r2SCAN+rVV10 gives strontium and niobium co-doped Hf0.5Zr0.5O2, monoclinic P21/c polymorph, 6.25% and 12.5% of cation sites respectively (cell and ions relaxed to zero stress, single Hf13Zr13Nb4Sr2O64 SQS cell) an average AIM (Bader) charge of Nb of 2.86 e, an average AIM (Bader) charge of Hf of 2.72 e, an average AIM (Bader) charge of Zr of 2.68 e, an average AIM (Bader) charge of Sr of 1.59 e and an average AIM (Bader) charge of O of -1.33 e.